Simulation summary

bismuth tantalate (BiTaO4) in #52 by r2SCAN's bands fitted to HSE06's (with spin-orbit coupling) -> band gap used in the calculation (HSE06 with spin-orbit coupling) 4.16 eV
yttrium hexaboride (YB6) in #221 by r2SCAN -> 1/α at 30.4 nm (TDDFT) 32.0 nm, 1/α at 58.4 nm (TDDFT) 11.4 nm, reflectivity at 30.4 nm (TDDFT) 1.45 %, reflectivity at 58.4 nm (TDDFT) 12.2 %
Nb2PdAl3(10-11) surface in #194 by r2SCAN -> γ_surf 2.3 J/m^2
La2InO in #63 by r2SCAN, with independent particles -> k (film, λ = 193 nm) 1.63, film refractive index at 193 nm 1.23